Task: estimate the PBEsol+D3(BJ) result for a nanosheet of Ca2SCl2 [R-3m, no. 166] (number of layers: 2).
Answer: ionization potential (IP) 7.06 eV

Task: estimate the PET-OMat-S (machine-learned potential) result for AsSeCl [P6_3mc, no. 186] (remark: doubtful: it includes the strain energy of another functional's geometry).
Answer: E_f -0.45 eV atom⁻¹

Task: estimate the PBEsol+DMFT result for MoW3Cr2Pd2N2 [Fmmm, no. 69].
Answer: calculated VBM–CBM gap 0.00 eV

Q: What does DFT-LDA give for N_C (site 2 of 2) in Ti4C3S [P6_3/mmc, no. 194] (16.7% N doping)?
A: The density of states N(E) averaged over approximately E_F ± 0.4 eV is 0.364 states/eV per atom.

Task: estimate the MS-B86bl result for Sn_P in BaFe2P2O8 [R-3, no. 148] (12.5% Sn doping).
Answer: total spin moment per cell 33 μ_B and maximum atom-resolved spin moment 3.735 μ_B

Q: What does HSE give for Ni_Cr (site 2 of 2) in Cr2WMoC4 [Pmm2, no. 25] (1 out of 8)?
A: The density of states N(E) averaged over approximately E_F ± 0.4 eV is 0.219 states/eV per atom.

Q: What does HISS give for the Sr2PbSnO6(010) surface [P2_1/c, no. 14] (5.9 Å thick)?
A: The ionization potential (IP) is 6.70 eV.

Q: What does GGA-PBEsol give for the Ba2NiP(11-20) surface [R3m, no. 160] (4.1 Å thick)?
A: The surface energy γ is 0.56 J/m^2.

Task: estimate the GGA-PBEsol result for Pt_Al (site 2 of 2) in D022 TiAl3 (1 out of 27).
Answer: substitution energy -0.84 eV

Q: What does r²SCAN give for a neutral Sb vacancy in Pd6AuSb2 [C2/m] (36-atom cell)?
A: The density of states N(E) averaged over approximately E_F ± 0.4 eV is 0.427 states/eV per atom.

Q: What does HSE give for I substituting for Cl in CsClF2 [R-3m] (1 in 8)?
A: The substitution energy is -1.00 eV.

Task: estimate the HSE result for Nb substituting for Np in NpAl3 [Pm-3m] (1 in 8) (remark: not the ground state).
Answer: density of states N(E) averaged over approximately E_F ± 0.4 eV 0.550 states/eV per atom, spin polarization near the Fermi level 42.74 %, total spin moment per cell 27.54 μ_B and maximum atom-resolved spin moment 3.530 μ_B